Simulation summary

SOGGA run on Ca2AgAl7 in P-4m2, cadmium-for-silver substitution (Cd_Ag), 1 of 4 replaced finished: density of states within about 0.4 eV of the Fermi level = 0.264 states/eV per atom
HSE06 run on In3Se4 in P-43m finished: density of states within about 0.4 eV of the Fermi level = 0.295 states/eV per atom
r2SCAN+D3(BJ)-ATM run on WPd6Zn in P4/mmm finished: density of states within about 0.4 eV of the Fermi level = 0.417 states/eV per atom
r2SCAN+SOC run on Zr4MoIn3 in P4/mmm, hafnium-for-zirconium substitution (Hf_Zr) (13-fold site), 1 of 16 replaced finished: density of states within about 0.4 eV of the Fermi level = 0.602 states/eV per atom